Computed values

At the mBEEF level, MnB4 [No. 58] shows a density of states within about 0.2 eV of the Fermi level of 0.103 states/eV per atom, a spin polarisation near the Fermi level of -19.15 % and a largest spin moment on one atom of 0.703 μB.
According to WC, TiBi [No. 129] has a density of states within about 0.2 eV of the Fermi level of 0.805 states/eV per atom and a mean Fermi velocity of 4.015 10⁵ m/s.
At the DFT (r2SCAN) level, the RhNi2Zn3(101) surface [No. 123] (d_slab = 11.0 Å) shows a density of states within about 0.2 eV of the Fermi level of 0.475 states/eV per atom.
At the DFT-PBEsol level, the Hf6GaSb2(10-10) surface [No. 189] (d_slab = 6.5 Å) shows a density of states within about 0.2 eV of the Fermi level of 1.250 states/eV per atom.
According to DFT (r2SCAN), the Mg4NiAu2(10-10) surface [No. 166] (d_slab = 6.4 Å) has a density of states within about 0.2 eV of the Fermi level of 0.432 states/eV per atom.
According to DFT (LDA), the Sc6Rh5Ge(001) surface [No. 71] (d_slab = 6.8 Å) (remark: doubtful) has a density of states within about 0.2 eV of the Fermi level of 0.470 states/eV per atom.
At the TASK level, the TaNbSn(110) surface [No. 107] (d_slab = 12.4 Å) shows a density of states within about 0.2 eV of the Fermi level of 0.706 states/eV per atom.
At the WC level, the Ba3Cu2O5(010) surface [No. 71] (d_slab = 8.1 Å) shows a density of states within about 0.2 eV of the Fermi level of 0.698 states/eV per atom.
According to DFT (LDA), the (100) surface of CoNi3 [Imm2] (7.3 Å film) has a density of states within about 0.2 eV of the Fermi level of 1.523 states/eV per atom, a spin polarisation near the Fermi level of -84.86 % and a largest spin moment on one atom of 1.927 μB.
According to r2SCAN+rVV10, the Fe2ZnAl(100) surface [No. 119] (d_slab = 5.4 Å) has a density of states within about 0.2 eV of the Fermi level of 0.629 states/eV per atom and a largest spin moment on one atom of 2.935 μB.
According to DFT (LDA), the Sc6Sn2Si(10-10) surface [No. 189] (d_slab = 19.9 Å) has a density of states within about 0.2 eV of the Fermi level of 1.606 states/eV per atom.
According to DFT-PBEsol, the (100) surface of HfNb4N5 [I4/m] (14.1 Å film) has a density of states within about 0.2 eV of the Fermi level of 0.337 states/eV per atom.